Calculated properties

transition-state theory on optB88-vdW//r2SCAN+rVV10 predicts that tetrakis(dimethylamido)hafnium adsorbed on a full inhibitor layer of pyridine (bound by pyridine + H* → C5H6N*; 1.4 per nm²) on a-TiO2 with a surface OH coverage of 4.1 per nm² (slab cell with a surface area of 1.46 nm²) (remark: not checked against measurements; one patch of a glass that a learned potential made; the reference layer relaxed to a lower form; with estimated vibrations) has a molecular desorption activation energy from the local Arrhenius slope at 250 °C of 1.82 eV, a log10 of the first-order rate constant for molecular desorption in s⁻¹ at 150 °C of 1.2, a log10 of the first-order rate constant for molecular desorption in s⁻¹ at 250 °C of 5.4 and a log10 of the first-order rate constant for molecular desorption in s⁻¹ at 350 °C of 8.2.

transition-state theory on optB88-vdW//r2SCAN+rVV10 predicts that trimethylaluminium adsorbed on a full inhibitor layer of butanethiol (bound by BuSH → C4H9* + S* + ½ H2; 2.7 per nm²) on clean (110) surface of tungsten (slab cell with a surface area of 1.48 nm²) (remark: not checked against measurements; with estimated vibrations) has a molecular desorption activation energy from the local Arrhenius slope at 250 °C of 1.03 eV, a log10 of the first-order rate constant for molecular desorption in s⁻¹ at 150 °C of 6.9, a log10 of the first-order rate constant for molecular desorption in s⁻¹ at 250 °C of 9.3 and a log10 of the first-order rate constant for molecular desorption in s⁻¹ at 350 °C of 10.9.

transition-state theory on HSE06-D3(BJ)//r2SCAN+rVV10 gives (cyclopentadienyl)tris(dimethylamido)hafnium adsorbed on a full inhibitor layer of (dimethylamino)trimethylsilane (bound by SiMe3(NMe2) + H* → SiC3H9* + C2H7N; 2.8 per nm²), less one molecule per cell, on a-SiO2 with a surface OH coverage of 4.1 per nm² (slab cell with a surface area of 1.45 nm²) (remark: not checked against measurements; one patch of a glass that a learned potential made; the slab has a lower form; with estimated vibrations) a molecular desorption activation energy from the local Arrhenius slope at 250 °C of 0.71 eV, a log10 of the first-order rate constant for molecular desorption in s⁻¹ at 150 °C of 10.6 and a log10 of the first-order rate constant for molecular desorption in s⁻¹ at 250 °C of 12.2.

transition-state theory on HSE06-D3(BJ)//r2SCAN+rVV10 gives (cyclopentadienyl)tris(dimethylamido)hafnium adsorbed on a full inhibitor layer of butanoic acid (bound by nPrCOOH + OH* → C4H7O2* + H2O; 5.0 per nm²) on a-HfO2 with a surface OH coverage of 6.7 per nm² (slab cell with a surface area of 1.19 nm²) (remark: not checked against measurements; one patch of a glass that a learned potential made; with estimated vibrations) a molecular desorption activation energy from the local Arrhenius slope at 250 °C of 0.66 eV, a log10 of the first-order rate constant for molecular desorption in s⁻¹ at 150 °C of 11.2 and a log10 of the first-order rate constant for molecular desorption in s⁻¹ at 250 °C of 12.8.

transition-state theory on r2SCAN+rVV10 gives tricarbonyl(trimethylenemethane)ruthenium adsorbed on a full inhibitor layer of methanethiol (bound by MeSH → CH3S* + ½ H2; 6.3 per nm²), less one molecule per cell, on clean (0001) surface of ruthenium (slab cell with a surface area of 1.57 nm²) (remark: not checked against measurements; with estimated vibrations) a molecular desorption activation energy from the local Arrhenius slope at 250 °C of 0.51 eV, a log10 A (s⁻¹), molecular desorption, 250 °C of 17.6, a log10 of the first-order rate constant for molecular desorption in s⁻¹ at 150 °C of 11.5 and a log10 of the first-order rate constant for molecular desorption in s⁻¹ at 250 °C of 12.7.

transition-state theory on HSE06-D3(BJ)//r2SCAN+rVV10 predicts that (benzene)(1,3-cyclohexadiene)ruthenium adsorbed on a-Al2O3 with a surface OH coverage of 7.2 per nm² (slab cell with a surface area of 1.11 nm²) (remark: not checked against measurements; includes a surface proton's move; one patch of a glass that a learned potential made; the slab has a lower form) has a molecular desorption activation energy from the local Arrhenius slope at 250 °C of 0.98 eV, a log10 of the first-order rate constant for molecular desorption in s⁻¹ at 150 °C of 5.8, a log10 of the first-order rate constant for molecular desorption in s⁻¹ at 250 °C of 8.1, a log10 of the first-order rate constant for molecular desorption in s⁻¹ at 350 °C of 9.6 and a log10 of the first-order rate constant for molecular desorption in s⁻¹ at 450 °C of 10.7.

transition-state theory on optB88-vdW//r2SCAN+rVV10 predicts that (1,3-cyclohexadiene)(p-cymene)ruthenium adsorbed on a full inhibitor layer of acetylacetone (enol) (bound by Hacac + NH2* → C5H7O2* + NH3; 3.4 per nm²) on amorphous Si3N4 with 4.3×10¹⁴ cm⁻² NH2 and 4.3×10¹⁴ cm⁻² NH (slab cell with a surface area of 1.16 nm²) (remark: not checked against measurements; one patch of a glass that a learned potential made; the slab has a lower form; with estimated vibrations) has a molecular desorption activation energy from the local Arrhenius slope at 250 °C of 1.02 eV, a log10 of the first-order rate constant for molecular desorption in s⁻¹ at 150 °C of 6.8, a log10 of the first-order rate constant for molecular desorption in s⁻¹ at 250 °C of 9.1 and a log10 of the first-order rate constant for molecular desorption in s⁻¹ at 350 °C of 10.7.

transition-state theory on r2SCAN+rVV10 predicts that HfCl4 adsorbed on a full inhibitor layer of bis(dimethylamino)dimethylsilane (bound by SiMe2(NMe2)2 → SiC6H17N2* + ½ H2; 1.2 per nm²), less one molecule per cell, on clean (111) surface of platinum (slab cell with a surface area of 1.67 nm²) (remark: not checked against measurements; a better pose may have been missed; with estimated vibrations) has a molecular desorption activation energy from the local Arrhenius slope at 250 °C of 2.41 eV, a log10 A (s⁻¹), molecular desorption, 250 °C of 17.2, a log10 of the first-order rate constant for molecular desorption in s⁻¹ at 150 °C of -11.6, a log10 of the first-order rate constant for molecular desorption in s⁻¹ at 250 °C of -6.1 and a log10 of the first-order rate constant for molecular desorption in s⁻¹ at 350 °C of -2.4.